Computed values

We ran r2SCAN on Re$_8$Mo in I4/mmm (remark: without LO-TO splitting) and found that its highest phonon wavenumber at q = 0 (without LO–TO splitting) is 212 cm^-1. We ran optB88-vdW on InPd$_2$Au$_3$ in P-6m2 and found that its DOS near E$_F$ (about ±0.2 eV) is 0.396 states/eV per atom.